DFT results

Q: What does the study of a defect (r2SCAN, against HSE06's band edges) give for Cu incorporated on the Zn sublattice in Sr2ZnS3 in #62?
A: The formation energy of the defect with the Fermi level at mid-gap, under growth conditions that favour it is -0.23 eV.

Q: What does r2SCAN+rVV10 give for CsK2 in Fd-3m?
A: The net magnetization is 0.00 μB/atom.

Task: estimate the DFT (r2SCAN) result for the (001) surface of SrSm2FeS5 in I4/mcm.
Answer: surface energy per unit area 0.68 J/m^2

Q: What does DFT (r2SCAN) give for the (0001) surface of Ti3N2 in P-3m1 (remark: on (0001), next to Ti)?
A: The r2SCAN E_act for NH3_ads dissociation is 0.28 eV, the ETS(NH3 dissociation, r²SCAN) is -0.579 eV and the E_ads(dissociated NH3, adjacent fragments, r2SCAN) is -3.02 eV.